{"formula": "thermal Ir ALD on Ir(111) using Ir(EtCp)(CO)2 followed by (CH3)3CNH2", "case": "doses: 10 Pa for 2 s then 100 Pa for 10 s, with 5 s purges", "xc": "a mean-field microkinetic model on RPBE//rev-vdW-DF2 (worse than guessing on published processes)", "remark": "this model missed its lab check; the precursor already loosens a ligand as it lands; the model has no sink for the precursor's carbon, so any that stays limits growth; no growth of Ir; that may be false, as this functional puts deposition too far uphill", "net Ir growth per cycle (100 °C) [atoms/nm²]": 0.00}
{"formula": "IrSi growth on Si-terminated IrSi(011) (unit cell with b < a < c) by thermal ALD with IrCl(CO)3 dosed first and SiH2Cl2 second", "case": "doses: 10 Pa for 2 s then 100 Pa for 10 s, with 5 s purges", "xc": "a mean-field microkinetic model on RPBE//rev-vdW-DF2 (worse than guessing on published processes)", "remark": "this model missed its lab check; growth from the precursor alone may be false; the model has no sink for the precursor's carbon, so any that stays limits growth; some by-products' volatility is assumed; saturation is unsure, as dense layers rebuild the surface; no growth of IrSi; that may be false, as this functional puts deposition too far uphill; not yet steady", "net Ir growth per cycle (200 °C) [atoms/nm²]": 0.013, "net Si growth per cycle (200 °C) [atoms/nm²]": 0.00}